Computed values

At the DD-PBE0 on HSE06 geometries level, substitutional N on the O site in alpha-Al2O3 (charge +2, spin 1/2, about C1 symmetry, nucleus: N with 1 O at 1.44 Å and 3 Al at 1.96 to 2.11 Å, part of the defect and with the most spin) shows an a_iso(¹⁴N) of 33.8 MHz, a ¹⁴N anisotropic hyperfine constant b (A∥ = a + 2b) of 40.4 MHz, a ¹⁴N NQCC of -7.82 MHz and a Voronoi spin population of the atom of 0.751 electrons.
At the transition-state theory on ωB97M-V//r2SCAN+rVV10 level, Hf(NO3)4 adsorbed on β-Si3N4(0001) surface terminated with 6.0 OH nm⁻² and 6.0 NH nm⁻² (1.50 nm² cell) (remark: not checked against measurements; includes a surface proton's move; the slab has a lower form) shows a molecular desorption activation energy from the local Arrhenius slope at 250 °C of 1.84 eV, a decadic logarithm of the molecular desorption rate constant in s⁻¹ at 150 °C of -2.7, a decadic logarithm of the molecular desorption rate constant in s⁻¹ at 250 °C of 1.5, a decadic logarithm of the molecular desorption rate constant in s⁻¹ at 350 °C of 4.3 and a decadic logarithm of the molecular desorption rate constant in s⁻¹ at 450 °C of 6.3.
According to DFT-r2SCAN, off-center O on Si's site in TiSi2 [Fddd] (with a the shortest axis and c the longest) has an Ω_rel (supercell size: 192 sites) of 3.5 Å³, a d_min(defect–Si) of 1.74 Å, an off-centre displacement of the O defect atom from its site of 1.30 Å and a Q_Bader(O), defect atom of -1.50 e.
According to DFT-PBEsol, a step kink (step edge ∥ [011]) on the (100) surface of cubic Cu [Fm-3m] (unreconstructed, from the vicinal (29 -5 3) surface with kinks 10.1 Å apart and terraces 9.1 Å wide, for the Cu atom with 6 neighbours within 3.03 Å) has an outward displacement from the bulk position normal to the vicinal surface of -0.15 Å, an average bond length change relative to bulk of -2.9 % and an occupied d-band center relative to the Fermi level of -2.33 eV.
According to r2SCAN + T-matrix and Boltzmann transport, substitutional B on the Be site in wurtzite BeO (charge +1, no free-carrier scattering, 1e20 defects/cm³, averaged over directions) (remark: this method missed its lab check on dopants that give free carriers; the defect's scattering is probably a little low) has a lattice thermal conductivity at 300 K with defect scattering from force-constant changes only of 254 W/(m K).
According to r2SCAN+rVV10, a vacancy of Se beside a vacancy of Se across the layer in free-standing monolayer 2H-MoSe2 has a thermodynamically stable charge state with the Fermi level at mid-gap of 0.00 e.
At the PBEsol + non-self-consistent spin-orbit coupling on rescaled r2SCAN geometries level, hexagonal NbSi2 [P6222] (remark: not checked against measurements) shows an area-normalized bulk ballistic conductance G_bal/A along [10-10] at 300 K of 0.349 ×10¹⁵ S/m².
According to r2SCAN with HSE06 band edges, substitutional Sb on the Mg site in rutile MgF2 [P42/mnm] (remark: an unsure finite-size correction; the host's gap may be too narrow) has a (3+/2+) triple donor level above the valence band of 1.83 eV, a (3+/2+) triple donor level below the conduction band of 7.64 eV, a (2+/+) double donor level above the valence band of 2.08 eV, a (2+/+) double donor level below the conduction band of 7.38 eV, a (2-/3-) triple acceptor level above the valence band of 9.01 eV and a (2-/3-) triple acceptor level below the conduction band of 0.46 eV.
At the scalar-relativistic MP2 level, an isolated pair of neutral F and Cr atoms (lowest electronic state found, classical scattering by the repulsive part of the potential, by centre-of-mass energy) (remark: not checked against measurements; less sure, as one determinant describes the pair poorly) shows a σMT(E = 3000 eV) of 0.266 Å².
According to DFT-PBEsol, random substitution of carbon by chlorine in cubic TaC [Fm-3m] (5.8 per 100 lattice sites, or 12% of the C sites) has a root mean square deviation (RMSD) of atomic positions from the lattice sites of 0.20 Å and a largest principal strain against the perfect crystal at equal volume (in any cell, uncertain by up to 2 points) of 1.1 %.
At the DFT-r2SCAN level, a Ga atom (bonded to 4 O; 3.28 Å from the defect) at an O vacancy holding two H (charge +2; as one H on metal and a hydroxyl; the missing O was bonded to 3 In; nearest metals In at 1.8 Å, In at 2.3 Å, In at 2.3 Å, In at 3.2 Å and In at 3.6 Å) in amorphous phase of In-Ga-Zn-O with 10:1:1 cation stoichiometry (remark: not checked against measurements; a learned potential made the glass; without the cell's charged background, about 0.2 eV higher per unit of positive charge; with the core hole its sign may differ) shows a Ga 1s BE shift (initial state only) vs. mean Ga BE of the defect-free film of 0.42 eV and an initial-state ΔBE(Ga 1s) vs. the same atom without the defect of 0.11 eV.
According to r2SCAN+rVV10, the band of the symmetric C-H stretch of CH3 bonded to Si (3 modes per cell) at the reacting site after the step O-H* + SiMe3(NMe2) → O-SiMe3* + HNMe2 on dried amorphous SiO2 slab with a free OH coverage of 1.4 per nm² and strained Si exposed at the surface (1.5 nm² cell) (remark: one small patch, and a learned potential made the glass; the product may have lower forms) has an average length of the stretching bonds of 1.094 Å and a Cartesian force constant of the bonded pair projected onto the bond axis of 30.0 eV/Å².
According to B2GP-PLYP-D3(BJ)//ωB97X-D3(BJ), the gas-phase dissociation TeH(NEtMe) → Te(NEtMe) + H (remark: not checked against measurements) has a dissociation energy at 0 K of 2.40 eV.
According to rev-vdW-DF2, monoclinic AlI3 [P21/c] has a minimum Al-I distance of 2.496 Å.
According to r2SCAN+rVV10, w-AlN:Sc with Sc at 50% of cation sites, filling adjacent (0001) cation layers successively (stress-free, Al24Sc24N48 cell, single domain) has an elastic modulus C11 of 282 GPa, an elastic modulus C12 of 120 GPa, an elastic modulus C13 of 132 GPa, an elastic modulus C33 of 226 GPa and an elastic modulus C44 of 67 GPa.
According to rev-vdW-DF2, a single N-for-Ni substitution 1.4 Å under the terminating Al plane of NiAl(100) (N relaxes off the site) has a signed vertical distance of N above the clean slab's top atoms of 0.52 Å, an off-site relaxation distance of nitrogen of 1.88 Å, a N–Al NN distance of 1.97 Å, an atoms-in-molecules (AIM) charge of nitrogen of -2.38 e and a largest atomic displacement in the host lattice of 0.21 Å.